| Compound | System | Method | Shortest nonbonded P···As distance between adsorbate P and surface As [Å] | Largest adsorption-induced change in P-H bond length [Å] |
|---|---|---|---|---|
| PH<sub>3</sub> adsorbed on GaAs(100)-(2×2), ending in As dimers with one H each | coverage 0.78 per nm², intact | r2SCAN+rVV10 | 3.54 | -0.001 |